Calculated properties

- BaCa3Zn2N4 (Amm2), C substituting for N (site 2 of 4), 1 in 12: PW91 (remark: doubtful: the moment doesn't fit the electron count, so bands are partly filled on this k-mesh) total magnetic moment per cell 0.821 Bohr magnetons, largest atomic spin magnetic moment 0.228 Bohr magnetons
- Al2AsSb (#160), Ni_Al center (next to 1 As and 3 Sb), 1 in 14: DFT (PBEsol) (remark: doubtful) total magnetic moment per cell 0.998 Bohr magnetons, largest atomic spin magnetic moment 0.429 Bohr magnetons
- MnBi2Se2Te2 (#166), Mn_Te^{×} center, 28-atom cell: DFT-LDA total magnetic moment per cell 23 Bohr magnetons, largest atomic spin magnetic moment 4.653 Bohr magnetons
- Hf3Zr2S3Se7 (P3m1), Cl substituting for S (site 3 of 3), 1 in 9: PBE0 (remark: doubtful) total magnetic moment per cell 0.500 Bohr magnetons, largest atomic spin magnetic moment 0.117 Bohr magnetons
- zinc(II) selenide, V_Zn^{×} center, 32-atom cell: DFT-LDA (remark: doubtful: the moment doesn't fit the electron count, so bands are partly filled on this k-mesh) total magnetic moment per cell 0.593 Bohr magnetons, largest atomic spin magnetic moment 0.081 Bohr magnetons
- MgZnGa4O8 (#216), Zn_Ga^{×} center, 28-atom cell: DFT-LDA total magnetic moment per cell 1 Bohr magnetons, largest atomic spin magnetic moment 0.146 Bohr magnetons
- CdZn4Se5 (#8), I_Se center (site 5 of 5), 1 in 15: WC (remark: doubtful: the moment doesn't fit the electron count, so bands are partly filled on this k-mesh) total magnetic moment per cell 0.603 Bohr magnetons, largest atomic spin magnetic moment 0.021 Bohr magnetons
- BiSb3O4Br4, Si_Sb center (site 2 of 2) in a sheet, 1 in 6: HSE03 (remark: doubtful) total magnetic moment per cell 0.500 Bohr magnetons, largest atomic spin magnetic moment 0.076 Bohr magnetons
- GaAl4P5 (#8), V_P^{×} center (site 3 of 5), 30-atom cell: DFT (r2SCAN) (remark: doubtful: the moment doesn't fit the electron count, so bands are partly filled on this k-mesh) total magnetic moment per cell 0.785 Bohr magnetons, largest atomic spin magnetic moment 0.093 Bohr magnetons
- GeSSe (#9), Ga_Ge center, 25% Ga: DFT (PBEsol) total magnetic moment per cell 0.998 Bohr magnetons, largest atomic spin magnetic moment 0.222 Bohr magnetons
- PZT 50/50 (#99), Cu_Pb center (site 2 of 2), 1 in 6: DFT-LDA (remark: doubtful) total magnetic moment per cell 0.000 Bohr magnetons, largest atomic spin magnetic moment 0.000 Bohr magnetons
- beta-silicon nitride (#176), V_Si^{×} center, 28-atom cell: TPSS total magnetic moment per cell 4 Bohr magnetons, largest atomic spin magnetic moment 0.677 Bohr magnetons
- Ni2HfTiO6 (#146), Cr_Ni center (site 1 of 2), 1 in 8: DFT (PBEsol) total magnetic moment per cell 16 Bohr magnetons
- Hf2S3Se (#156), P_S center (site 1 of 3), 1 in 12: hybrid DFT (HSE06) (remark: doubtful) total magnetic moment per cell 0.500 Bohr magnetons, largest atomic spin magnetic moment 0.111 Bohr magnetons
- HfZrTi2O8 (#82), Cu_i^{×} center, 24-atom cell: WC (remark: doubtful) total magnetic moment per cell 0.331 Bohr magnetons, largest atomic spin magnetic moment 0.249 Bohr magnetons
- rubidium chloride (#65), Se_Cl center, under -1.2% of biaxial strain in the (110) plane, 1 in 16: PBE+D4 total magnetic moment per cell 0.997 Bohr magnetons, largest atomic spin magnetic moment 0.484 Bohr magnetons